DFT results

* PbCdSTe (R3m): PET-OMat-S (machine-learned potential) shear modulus (VRH average) 15.22 GPa, VRH Young's modulus 41.24 GPa, C11 72.98 GPa, C12 40.29 GPa, C13 35.65 GPa, C33 60.27 GPa
* lutetium pyrosilicate (Lu$_{2}$Si$_{2}$O$_{7}$) (C2/m), Hf incorporated on the Lu sublattice ($\mathrm{Hf_{Lu}}$), 1 in every 6 substituted: r2SCAN+D3(BJ) (remark: doubtful: differences from other cells or methods may come from unequal k-meshes, smearings or other settings) largest atomic spin magnetic moment 0.338 μB
* ordered PdGeSe$_{0.5}$S$_{0.5}$ (P2$_{1}$): DFT-PBEsol heat of formation -0.49 eV/atom
* ScTiAs$_{2}$ (C2/m): DFT-r2SCAN heat of formation -1.28 eV/atom